{"formula": "C10H15N5O6PbS2", "sg": "P-1", "xc": "r²SCAN+rVV10", "field gradient Vzz (Pb) [×10²¹ V/m²]": -31.0, "field gradient's asymmetry (Pb)": 0.19}